{"formula": "YRu2Si2", "sg": "I4/mmm", "xc": "r²SCAN", "density of states within about 0.2 eV of the Fermi level [states/eV per atom]": 0.450}
{"formula": "hexagonal YGe2", "sg": "P6/mmm", "xc": "LDA", "density of states within about 0.2 eV of the Fermi level [states/eV per atom]": 0.465, "mean Fermi velocity [10⁵ m/s]": 6.910}
{"formula": "WMoP2I2", "sg": "P-6m2", "xc": "LDA", "density of states within about 0.2 eV of the Fermi level [states/eV per atom]": 0.664}
{"formula": "FeB-type YNi", "sg": "Pnma", "case": "+2.25% shear strain between [010] and [001]", "xc": "GGA-PBEsol", "density of states within about 0.2 eV of the Fermi level [states/eV per atom]": 0.759}
{"formula": "VPtNi", "sg": "Pmmm", "case": "+1.5% biaxial strain in the (001) plane", "xc": "WC", "density of states within about 0.2 eV of the Fermi level [states/eV per atom]": 0.844}
{"formula": "trigonal PbSi3C2Ge2", "sg": "P3m1", "case": "at 6 GPa", "xc": "LDA", "remark": "doubtful: the k-mesh, or the interpolation on it, may be too coarse", "density of states within about 0.2 eV of the Fermi level [states/eV per atom]": 0.175}
{"formula": "hexagonal CuTa", "sg": "P63/mmc", "xc": "r²SCAN", "remark": "doubtful", "density of states within about 0.2 eV of the Fermi level [states/eV per atom]": 0.396, "mean Fermi velocity [10⁵ m/s]": 3.695}
{"formula": "La2Al3Sn", "sg": "Pmm2", "xc": "GGA-PBEsol", "density of states within about 0.2 eV of the Fermi level [states/eV per atom]": 0.431}
{"formula": "monoclinic ordered Ta0.25Nb0.75As0.5P0.5", "sg": "Cm", "case": "-1% biaxial strain in the (001) plane", "xc": "GGA-PBEsol", "density of states within about 0.2 eV of the Fermi level [states/eV per atom]": 0.164, "energy relative to the unstrained cell [meV/atom]": 3.141, "mean in-plane stress, positive in tension [GPa]": -2.953}
{"formula": "cubic GaAgPtCd", "sg": "F-43m", "xc": "optB88-vdW", "density of states within about 0.2 eV of the Fermi level [states/eV per atom]": 0.337, "mean Fermi velocity [10⁵ m/s]": 9.899}
{"formula": "tetragonal MnHfSr2O6", "sg": "P4/mmm", "xc": "RPBE", "remark": "not the ground state; doubtful", "density of states within about 0.2 eV of the Fermi level [states/eV per atom]": 0.146, "spin polarisation near the Fermi level [%]": 73.93}
{"formula": "hexagonal TiSi", "sg": "P63/mmc", "xc": "LDA", "remark": "doubtful", "density of states within about 0.2 eV of the Fermi level [states/eV per atom]": 0.579}